compound & case & functional & remark & result \\
\hline
amorphous InGaZnO4 (cooled at 270 K/ps) & O atom (bonded to 1 Ga and 3 Zn; 3.13 Å from the defect) at an O vacancy (charge +2; the missing O was bonded to 2 In and 2 Zn; nearest metals In at 2.2 Å, In at 2.4 Å, Zn at 2.7 Å, Zn at 2.9 Å and Zn at 3.1 Å) & DFT (r2SCAN) & such values missed their lab check; a learned potential made the glass & C_Q(¹⁷O) 1.75 MHz; asymmetry parameter η of the electric field gradient tensor 0.41 \\
the Σ13 (111) twist grain boundary in fcc Al & - & DFT (PBEsol) & the same calculation in r2SCAN missed its lab check & grain-boundary energy, γGB 0.246 J/m^2 \\